{"formula": "beta-Ga2O3", "sg": "C2/m", "case": "In on Ga's site next to N on O's site", "xc": "PBE0", "remark": "In_Ga–N_O(+4) can rearrange into a lower defect; In_Ga–N_O(+4) has rearranged away from the named sites; In_Ga–N_O(+4) may not be converged; the host may rearrange around In_Ga–N_O(+4)", "(4+/+) thermodynamic transition level above the valence band edge [eV]": 0.92}